First-principles data

Compound  System  Functional  Remark  ¹⁷O quadrupole coupling constant (C_Q) [MHz]  Electric field gradient asymmetry parameter
low-density a-InGaZnO4 (ρ = 4.75 g/cm³)  O atom (bonded to 2 In, 1 Ga and 1 Zn; 3.34 Å from the defect) at an O vacancy (charge +2; the missing O was bonded to 1 In and 2 Ga; nearest metals In at 2.5 Å, Ga at 2.6 Å, Ga at 2.8 Å, Zn at 3.3 Å and Zn at 3.3 Å)  r2SCAN meta-GGA  such values missed their lab check; a learned potential made the glass; the sign means little, as η is near 1  3.59  0.93